AuMg$_{23}$Y$_6$ in Fm$\bar{3}$m | r2SCAN | N(E$_F$) including spin-orbit coupling: 0.71 per eV per atom